First-principles data

[DFT-r2SCAN] Cu at the Σ3 (111)[1-10] symmetric tilt grain boundary (coherent twin) in fcc Al, substituting for Al, 1.21 solute atoms per nm² (remark: the solute's site lies off the boundary plane): shortest Cu-Al distance = 2.78 Å, expansion normal to the boundary, relative to the clean one = -0.01 Å